Simulation summary

Compound, Symmetry, Functional, ΔE_mix vs. P21/m RbKAgP and P21/m RbKAgAs [meV per atom]
Ag₄K₄Rb₄AsP₃, Cm, DFT (PBEsol), 0.582